| crystal | symmetry | case | functional | remark | result |
|---|---|---|---|---|---|
| Mo(PF3)6 on Si-terminated hexagonal MoSi2(10-11) | - | - | r2SCAN+rVV10//rev-vdW-DF2 | the same calculation in rev-vdW-DF2 missed its lab check | E_ads (negative if bound) -0.62 eV; formation energy ΔEf with respect to solid molybdenum and gaseous HF, PH3 and H2 -13.36 eV |
| gas-phase dissociative ionization e⁻ + TeCl(NEtMe) → TeCl + NEtMe⁺ (rearranged) + 2 e⁻ | - | - | B2GP-PLYP-D3(BJ)//ωB97X-D3(BJ) | not checked against measurements | reaction threshold energy from thermochemistry at 0 K 7.17 eV |
| amorphous In-Ga-Zn oxide (In:Ga:Zn = 2:3:1) | - | O atom (bonded to 1 In and 2 Ga; 2.82 Å from the defect) at an O vacancy holding one H (charge -1; as H on metal; the missing O was bonded to 2 In, 1 Ga and 1 Zn; nearest metals In at 1.5 Å, In at 1.8 Å, In at 2.6 Å, In at 2.8 Å and Ga at 3.4 Å) | r²SCAN | such values missed their lab check; a learned potential made the glass; metals trap two of the electrons, and in HSE06 such forms are almost never as stable as charge +1 | ¹⁷O quadrupolar coupling constant C_Q 4.79 MHz; EFG asymmetry parameter η 0.36 |
| α-quartz SiO2 | P3221 | vacancy of O next to a vacancy of Si, net spin 1 μB at charge -1 and 0 μB at charge -2 | HSE06 | it has rearranged away from the named sites | (-1/-2) thermodynamic transition level above the valence band edge 4.01 eV; (-1/-2) thermodynamic transition level below the conduction band edge 3.81 eV |
| gaseous CF3Br | - | name: bromotrifluoromethane | ωB97X-D3(BJ) | - | ZPE correction 0.397 eV; lowest harmonic vibrational frequency 306 cm⁻¹; highest harmonic vibrational frequency 1228 cm⁻¹ |
| the Σ3 (7 7 -11)/(-5 -5 13)[1-10] asymmetric tilt grain boundary in fcc Cu | - | - | r2SCAN + Landauer transport | this method missed its lab check; a lower structure may exist | area-normalized resistance 0.113 fΩ m²; mean electron reflection probability for incidence from the (7 7 -11) grain 10.8 %; mean electron reflection probability for incidence from the (-5 -5 13) grain 11.9 %; area-normalized Landauer conductance 0.9993 ×10¹⁵ S/m² |
| As vacancy close to the interface between Al2O3 and the cation-terminated (001) surface of In0.5Ga0.5As | - | Al2O3 on the lower cation-terminated (001) side of In0.5Ga0.5As, interface 2, site 4.8 Å into the In0.5Ga0.5As with a coordination shell of 2 Ga and 2 In | HSE06 | one site in one model; one charge is only metastable; the defect moves or rebonds away from this site; includes a wider rearrangement of the stack; not converged with the cell's size; this method missed its lab check | Fermi level position above the In0.5Ga0.5As VBM where the stable charge state changes between -2 and -3 1.02 eV; trap depth below the In0.5Ga0.5As conduction band edge, -2/-3 transition -0.50 eV; (-2/-3) charge transition level above the a-Al2O3 VBM 2.92 eV; (-2/-3) charge transition level below the CBM of amorphous Al2O3 2.52 eV |
| [Ru(OH)3(H2O)3]⁺ in aqueous solution | - | S = 1 state in an octahedral environment | ωB97M-V/SMD//B3LYP-D4 with no outer waters | - | energy of the highest occupied molecular orbital -10.071 eV; E(LUMO) (may correspond to a diffuse state) -1.355 eV; continuum solvation energy -371.8 kJ mol⁻¹; dipole moment in the center-of-mass frame 9.40 D |
| sinoite (Si2N2O) | - | Va_N center, charge 0, spin 1/2, about C1 symmetry, nucleus: Si with 1 O at 1.63 Å and 2 N at 1.72 to 1.75 Å, 3.22 Å from the atom with the most spin | r2SCAN on HSE06 geometries | a lower, rearranged state exists; the state is in doubt; the isotropic part lacks core polarization | A_iso(²⁹Si) -358 MHz; ²⁹Si anisotropic hyperfine parameter b (with A∥ = a + 2b) -20.7 MHz |
| uncovered TiN(100) vs. amorphous Si3N4 functionalized with NH2 at 4.3/nm² and NH at 4.3/nm² | - | initial uptake of tricarbonyl(trimethylenemethane)ruthenium after the inhibitor acetylacetone (enol) (100 Pa; a layer with a one-molecule gap in each cell wherever it stays), precursor pressure of 10 Pa | transition-state theory on r2SCAN+rVV10 (no better than guessing on published processes) | this method missed its lab check on sticking probabilities; first steps on ideal surfaces, not a film's selectivity; one patch of a glass that a learned potential made; the limits are for a further step that takes 1 s or no time; the slab has a lower form; this approach missed its lab check on selectivity; uptake on TiN(100) may be too low | lower limit of log10 of the uptake rate on TiN(100) over that on Si3N4 at 150 °C -20.2; lower limit of log10 of the uptake rate on TiN(100) over that on Si3N4 at 250 °C -16.7; lower limit of log10 of the uptake rate on TiN(100) over that on Si3N4 at 350 °C -14.4; upper end of the estimated range of log10 of the TiN(100)-to-Si3N4 uptake rate ratio at 150 °C -16.2; upper end of the estimated range of log10 of the TiN(100)-to-Si3N4 uptake rate ratio at 250 °C -11.7; upper end of the estimated range of log10 of the TiN(100)-to-Si3N4 uptake rate ratio at 350 °C -10.2 |
| vapor-phase conversion of ReF6 and Al(CH3)3 into Re(CH3)F5 and Al(CH3)2F by exchange of ligands | - | - | transition-state theory with Eckart tunneling on ωB97M-V//ωB97X-D3(BJ) | not checked against measurements; strong spin-orbit coupling is left out | log10 of the reaction efficiency k/k_coll at 100 °C in the high-pressure limit -8.9; log10 of the reaction efficiency k/k_coll at 200 °C in the high-pressure limit -8.2; log10 of the reaction efficiency k/k_coll at 300 °C in the high-pressure limit -7.7; log10 of the reaction efficiency k/k_coll at 400 °C in the high-pressure limit -7.4 |
| the aqueous equilibrium [Au(H2O)4]³⁺ + C3H4N2 ⇌ [Au(C3H4N2)(H2O)3]³⁺ + H2O | - | ligand, in any protonation state: pyrazole | ωB97M-V/C-PCM//B3LYP-D4 with no outer waters | the same calculation in ωB97M-V/SMD missed its lab check | common logarithm of the equilibrium binding constant at 25 °C 21.6 |
| Al at the Σ9 symmetric tilt GB in bcc Mo with boundary plane (114) and tilt axis [1-10] | - | 1.19 solutes per nm² of boundary | RPBE | the same calculation in r2SCAN missed its lab check | minimum segregation energy over all sites, relative to the most stable bulk Mo site (negative if bound) -0.36 eV |
| otherwise H-covered Si(001)-2×1, with one As atom just under the site | - | reaction SiH2Cl2(g) → SiH2Cl* + Cl* (dissociative adsorption) at the two atoms of one dimer (bare Si and bare Si), 2.36 nm² cell | transition-state theory on rev-vdW-DF2//r2SCAN+rVV10 | r2SCAN+rVV10 missed its lab check on barriers; a barrierless path may exist | log10 k (s⁻¹) for barrier crossing from the adsorbed state, 800 °C 10.4; log10 k (s⁻¹) for barrier crossing from the adsorbed state, 1000 °C 10.6 |
| one Li atom on free-standing monolayer 1H-WSe2 with a vacancy of one W and all its six Se neighbours | - | - | rev-vdW-DF2 on r2SCAN+rVV10 geometries | not checked against measurements; the empty opening is metastable; leaving the opening costs more | permeation barrier across the sheet, referenced to the landing site 0.13 eV |
| intermediate of the gas-phase ligand exchange Al(CH3CH(CH3)O)(CH3)2 + Zn(C2H5)2 → Al(C2H5)(CH3)2 + Zn(CH3CH(CH3)O)(C2H5) | - | singlet state, old and new bonds both present | ωB97X-D3(BJ) | - | separation of the zinc and oxygen atoms between which the reaction forms a bond 1.95 Å; Mayer bond order (MBO) of the Zn–O bond created during the reaction 0.44 |
| hydroxylated (1-102)-oriented α-Al2O3 slab with 4.1 singly coordinated and 4.1 bridging OH groups per nm² | - | Cl atom (in Cl3Hf; bonded to Hf) of the adsorbed product of the step O-H* + HfCl4 → O-HfCl3* + HCl, surface coverage 0.82 nm⁻² | PBEsol ΔSCF on r2SCAN+rVV10 geometries | its lab check passed, but had no case like this; the product may have lower forms | Cl 2p3/2 XPS binding energy referred to the vacuum level of the surface before adsorption and calibrated to a single measured peak 203.77 eV |
| surface reaction HCO* → CH* + O* on the Al-terminated γ-TiAl(110) surface | - | - | harmonic transition-state theory on RPBE//rev-vdW-DF2 | - | log10 k_fwd (s⁻¹) at 200 °C 10.8; log10 k_fwd (s⁻¹) at 300 °C 11.2; log10 k_fwd (s⁻¹) at 400 °C 11.6; log10(k_rev/s⁻¹) at 300 °C, per site at unit coverages -7.5 |
| TiCl4 bound to the Si-terminated (210) face of TiSi (unit cell with b < c < a) | - | - | detailed balance with unit sticking on optB88-vdW//rev-vdW-DF2 | the same calculation in rev-vdW-DF2 missed its lab check on binding energies | log10 k_des(200 °C) in s⁻¹ -7.7; log10 k_des(300 °C) in s⁻¹ -3.4; log10 k_des(400 °C) in s⁻¹ -0.4 |
| Zr in place of Nb at the 180° domain wall on (11-20) in R3c LiNbO3 | - | the Y wall, charge -1, defect at (0, 0, 0) of the non-polar parent's rhombohedral cell, one defect per 82 Å² of wall | PBEsol on r2SCAN+rVV10 geometries | not checked against measurements; uncorrected for its images' field, which can attract the wall | defect binding energy at the domain wall, where positive values favor binding 0.058 eV; energy difference between the two domains (absolute value) 0.003 eV |
| the reaction 3 Mo(PF3)6(g) + 2 SiH2I2(g) → Mo3Si(s) + SiI4(g) + 18 PF3(g) + 2 H2(g) | - | - | r2SCAN+rVV10//rev-vdW-DF2 | this method missed its lab check, putting depositions too far uphill | electronic reaction energy ΔEr 11.62 eV; free energy change of the reaction at 200 °C, 1 bar of each gas -1.91 eV; free energy change of the reaction at 300 °C, 1 bar of each gas -4.45 eV; free energy change of the reaction at 400 °C, 1 bar of each gas -6.94 eV |
| B-doped Σ5 (001) twist grain boundary in fcc Rh | - | Γ = 1/0.72 atoms/nm² | GGA-PBEsol | only its sign in r2SCAN was checked against measurements | change in Griffith work of interfacial separation per solute atom (Rice-Wang, negative if embrittling), solute at the energetically preferred site on either fracture surface -0.18 eV |
| SnO2:Zr (P42/mnm, 3.12% of Sn sites, [Zr] = 8.6×10²⁰ cm⁻³) | - | neutral dopants in a periodic supercell, undoped r2SCAN lattice parameters, without SOC | r²SCAN | not checked against measurements | conduction electron group velocity as a fraction of the undoped band's at the filling level for one electron per dopant atom, corrected for folding by the dopant superlattice 0.98; conduction-band spectral weight after unfolding, at the energy one electron per impurity atom would reach 96 %; Zr character of the conduction band at the Fermi level corresponding to one electron per dopant 0.3 %; host CB weight on the substitution site before doping (at EF for one electron per dopant) 1.7 % |
| the gas-phase dissociative ionization e⁻ + SiH(OH)2 → SiH(OH)⁺ + OH + 2 e⁻ | - | - | PBE0-D3(BJ)//ωB97X-D3(BJ) | not checked against measurements | reaction threshold energy from thermochemistry at 0 K 12.58 eV |
| amorphous InGaZnO4 | - | O atom (bonded to 1 In, 2 Ga and 1 Zn; 2.65 Å from the defect) at an O vacancy holding one H (charge +1; as H on metal; the missing O was bonded to 3 In and 1 Zn; nearest metals Zn at 1.8 Å, In at 2.2 Å, In at 2.3 Å, In at 2.5 Å and Zn at 3.0 Å) | HSE06 on r2SCAN geometries | such values missed their lab check; a learned potential made the glass | ¹⁷O quadrupolar coupling constant C_Q 1.45 MHz |
| isolated neutral B–Xe diatomic system | - | state: lowest found, energy reference: free atoms | scalar-relativistic PBE0 | not checked against measurements | energy relative to the separated atoms at R = 1 Å 67.32 eV; energy relative to the separated atoms at R = 1.1 Å 46.03 eV; energy relative to the separated atoms at R = 1.2 Å 31.20 eV; energy relative to the separated atoms at R = 1.3 Å 21.01 eV; energy relative to the separated atoms at R = 1.4 Å 14.15 eV; energy relative to the separated atoms at R = 1.5 Å 9.597 eV |
| diamond cubic Si | - | Au_Si-Si_i pair, charge -1, atom: Si with 1 Au at 2.29 Å and 3 Si at 2.32 Å, 2.3 Å from the defect | HSE06 ΔSCF on r2SCAN geometries | such values missed their lab check; one k-point can split like atoms by about 0.3 eV; the frozen core may make Si's shifts 10 to 20% too large | Si 2p binding energy shift with respect to the pristine bulk -0.96 eV |
| P21/c-phase Hf0.5Zr0.5O2 with 12.5% of cation sites La, 6.25% of cation sites Si and 3.12% of O sites vacant to compensate charge | - | cell and ions relaxed to zero stress, single Hf13Zr13La4Si2O62 SQS cell | r2SCAN+rVV10 | - | effective coordination number of silicon 4.0; mean bond distance of Si to its bonded neighbours 1.664 Å; effective coordination number of oxygen 2.9; mean bond distance of O to its bonded neighbours 2.077 Å |
| amorphous In-Ga-Zn-O (In:Ga:Zn = 4:2:3) | - | O atom (bonded to 1 In and 3 Zn at 1.91 to 2.13 Å), non-defective cell, melt-quench realization 1 | HSE06 on r2SCAN geometries | such values missed their lab check; a learned potential made the glass | ¹⁷O quadrupolar coupling constant C_Q -2.32 MHz |
| isolated TiO2(001) slab of 6 cation layers cleaved from bulk anatase (I41/amd) | - | 2×2 cell, with 1 × (O replaced by 2 Cl) on each face per 57 Å² cell | one-shot HSE06 on r2SCAN+rVV10 orbitals and geometries | not checked against measurements | specific surface energy (mean of both faces, relative to the crystal and free HCl and H2O at 0 K) 0.62 J/m²; reaction energy ΔEr of the pristine film with HCl, releasing H2O, per O replaced by 2 Cl (negative if favourable) -1.648 eV; IE shift vs. bare film (from bulk Ev, avg. of both faces) 1.33 eV |
| a-HfO2/a-In3GaZn2O8 stack | - | O atom (bonded to 1 Ga at 1.90 Å, 1 Hf at 2.11 Å and 2 In at 2.22 to 2.29 Å; 2.4 Å from the defect's centre; 1.2 Å into the amorphous In3GaZn2O8 from the interface) at an O vacancy (charge 0; 1.6 Å into the amorphous In3GaZn2O8 from the interface) in a stack | HSE06 ΔSCF | atoms' shifts narrowly missed their lab check; one small model of the interface | core-level shift (CLS) of O 1s from its mean binding energy inside the pristine (defect-free) amorphous In3GaZn2O8 0.28 eV |
| amorphous In-Ga oxide (In:Ga = 1:1) | - | In atom (with a share of the trapped electrons; neighbours O at 2.12, 2.34, 2.34, 2.40 and 2.43 Å; nearest metal In at 2.93 Å; 4.24 Å from the defect) at interstitial H (charge -1; as a hydroxyl; nearest metals Ga at 2.5 Å, In at 2.6 Å, Ga at 2.8 Å, In at 3.2 Å and In at 3.3 Å) | r²SCAN | a learned potential made the glass; metals trap two of the electrons, and in HSE06 such forms are almost never as stable as charge +1 | increase in s-electron count within the atomic sphere relative to the same atom without the defect 0.14 |